DFT results

orthorhombic Y2RhPt5 (Pbam, no. 55), neutral missing Pt atom (site 2 of 3), 32-atom cell, μi = μi(pure element) by hybrid DFT (HSE06) (remark: doubtful: it includes the strain energy of another functional's geometry) -> formation energy E_f 1.92 eV
tetragonal Sr2CuO2Cl2 (I4/mmm, no. 139), neutral missing Sr atom, 35-atom cell, μi = μi(pure element) by r²SCAN+D3(BJ) -> formation energy E_f 7.49 eV
La2ZrPd9 (P4/mmm), neutral Zr-on-La antisite, 24-atom cell, from the pure elements by vdW-DF-cx (remark: doubtful: it includes the strain energy of another functional's geometry) -> formation energy E_f 0.16 eV
rhombohedral Sc2GeSe4 (R3m, no. 160), neutral missing Sc atom (site 1 of 2), 28-atom cell, μi = μi(pure element) by rVV10 -> formation energy E_f 5.09 eV